compound	space group	method	shear modulus of elasticity [GPa]	E [GPa]	Poisson's coefficient ν	mass density [g/cm^3]	bulk modulus B [GPa]	universal elastic anisotropy index
Ni13Co3	Amm2, orthorhombic	r²SCAN	86.4	229	0.33	9.24	220	0.36
GaTi3C2	P63/mmc, hexagonal	r²SCAN	136	323	0.19	5.26	172	0.05
Al3Rh2Mn	P4/mmm, tetragonal	r²SCAN	99.7	247	0.24	7.08	154	0.70
CuTi3	P4/mmm, tetragonal	r²SCAN	56.3	147	0.31	5.48	126	0.72
CoGdSi2	Cmcm, orthorhombic	r²SCAN	67.3	172	0.28	6.92	128	0.18
Ga3MgCa	I-4m2, tetragonal	r²SCAN	41.8	100	0.20	4.40	55.6	0.13
SnCdMgO4	Imma, orthorhombic	r²SCAN	51.8	138	0.34	5.98	141	1.1
CoNi2Sb	P4/mmm, tetragonal	r²SCAN	86.6	224	0.29	9.74	179	0.16